When Ba8Cu5AuZn2 [Fmm2] is calculated with HSE06, the density of states within about 0.4 eV of the Fermi level is 0.634 states/eV per atom and the energy of mixing from Ba4Au3Zn and Ba4Cu3Zn in the Pmm2 structure is -0.958 meV/atom.

When Ca₂Pd₆Sb₃ [P-62m, no. 189] is calculated with PBEsol, the density of states within about 0.4 eV of the Fermi level is 0.411 states/eV per atom, the shear modulus (Hill average) is 23.03 GPa, the Young's modulus (Hill average) is 63.69 GPa, the elastic constant C11 is 114.5 GPa, the elastic constant C12 is 87.93 GPa and the elastic constant C13 is 65.30 GPa.

We ran PBEsol on Ti₃Cu₃S₈ [R-3m, no. 166] and found that its density of states within about 0.4 eV of the Fermi level is 0.413 states/eV per atom, its shear modulus (Hill average) is 28.51 GPa, its Young's modulus (Hill average) is 78.18 GPa, its elastic constant C11 is 149.4 GPa, its elastic constant C12 is 71.72 GPa and its elastic constant C13 is 76.87 GPa.

When La substituting for Y in YZnNiGe2 [I-4m2] (1 in 5) is calculated with BEEF-vdW, the density of states within about 0.4 eV of the Fermi level is 0.272 states/eV per atom.

When a Mn-for-Mo substitution (Mn_Mo) in TiMo₂ [Fd-3m, no. 227] (substituted fraction x = 1/16) is calculated with SOGGA11, the density of states within about 0.4 eV of the Fermi level is 0.772 states/eV per atom.

When Ta4Nb4AsP7 [Cm] is calculated with LDA, the density of states within about 0.4 eV of the Fermi level is 0.224 states/eV per atom.

When a Fe-for-Ni substitution (Fe_Ni) (9-fold site) in Mg₃TiNi₄ [P4/mmm, no. 123] (substituted fraction x = 1/16) is calculated with HSE06, the density of states within about 0.4 eV of the Fermi level is 0.395 states/eV per atom.

When ordered Hf₀.₅Ti₀.₅As₀.₅P₀.₅ [P-3m1, no. 164] is calculated with mBEEF, the density of states within about 0.4 eV of the Fermi level is 0.339 states/eV per atom.